Calculated properties

When a vanadium atom occupying a Cr lattice site in chromium pentafluoride (CrF$_{5}$) (Pbcm, #57) (1 out of 4) is calculated with r2SCAN, the M$_{tot}$ per cell is 3 Bohr magnetons and the max. atomic spin moment m$_{s}$ is 0.879 Bohr magnetons.
When a Hf atom occupying a La lattice site (site 1 of 2) in MgLa$_{3}$In$_{12}$ (P4/mmm, #123) (1 out of 6) is calculated with r2SCAN+SOC, the density of states N(E) averaged over approximately E$_{F}$ ± 0.4 eV is 0.434 states/eV per atom.
We ran PBEsol+DMFT on a La atom occupying a Sc lattice site in ScMn$_{2}$Ga$_{4}$ (I4/mmm, #139) (1 out of 4) and found that its largest long-lived d-shell local moment in the paramagnetic state is 2.224 Bohr magnetons and its maximum instantaneous local moment of a d shell is 2.821 Bohr magnetons.
When a Hf atom occupying a Lu lattice site in Sr$_{2}$LuBiO$_{6}$ (C2/m, #12) (1 out of 4) is calculated with r2SCAN+rVV10 (remark: doubtful), the M$_{tot}$ per cell is 0.335 Bohr magnetons and the max. atomic spin moment m$_{s}$ is 0.029 Bohr magnetons.
We ran HSE06 on Ga$_{2}$B$_{4}$As$_{3}$Sb$_{3}$ (P3m1, #156) and found that its theoretical maximum gap around the Fermi energy is 0.916 eV and its theoretical highest occupied to lowest unoccupied eigenvalue gap is 0.916 eV.
When an As atom occupying a N lattice site (site 2 of 3) in In$_{2}$Ga$_{3}$N$_{5}$ (I-4m2, #119) (1 out of 25) is calculated with MACE-MPA-0 (machine-learned potential), the ΔE$_{sub}$ is 1.74 eV.
When a neutral K self-interstitial in K$_{2}$AgCoH$_{6}$ (P-3m1, #164) (relative to the pure elements, supercell of 30 atoms) is calculated with LDA (remark: doubtful: it includes the strain energy of another functional's geometry), the defect formation energy is 0.67 eV.
We ran r2SCAN on a neutral Pd vacancy defect in TaPd$_{2}$Cu (I4/mmm, #139) (32-atom supercell) and found that its density of states N(E) averaged over approximately E$_{F}$ ± 0.4 eV is 0.519 states/eV per atom.
We ran r2SCAN on the (11-20) surface of PdPt2NiGe2 (P3m1) (4.0 Å film) and found that its workfunction is 4.88 eV.
We ran PET-OMAD-S (machine-learned potential) on Ti$_{2}$SnN (P6$_{3}$/mmc, #194) (remark: without LO-TO splitting) and found that its highest-frequency Γ mode without LO–TO splitting is 566 cm^-1.
We ran HSE12 on NiAs-type aluminum phosphide (P6$_{3}$/mmc, #194) and found that its theoretical energy band gap is 0.00 eV. As measured, AlP (F-43m) has a band gap of 2.52 eV (0 K, indirect).
When a neutral Cu-on-Te antisite in CaLaCuSe2Te (Cmcm) (36-atom cell, from the pure elements) is calculated with r2SCAN+D3(BJ)-ATM+SOC (remark: doubtful: it includes the strain energy of another functional's geometry), the defect formation energy is 4.35 eV.
We ran PBEsol on a neutral Nb vacancy (next to 8 Nb) in Nb5W (Cmmm) (24-atom cell) and found that its density of states N(E) averaged over approximately E$_{F}$ ± 0.4 eV is 1.156 states/eV per atom.
We ran r2SCAN+D3(BJ)-ATM on a Bi atom occupying a Sb lattice site in skutterudite SrRu$_{4}$Sb$_{12}$ (1 out of 24) and found that its ΔE$_{sub}$ is 0.47 eV.
We ran PBEsol on LaAu$_{2}$ZnGa (I-4m2, #119) and found that its density of states N(E) averaged over approximately E$_{F}$ ± 0.4 eV is 0.592 states/eV per atom.
When Sn3Ge2C3 (R3m) is calculated with PBEsol, the V/N is 17.5 Å^3/atom.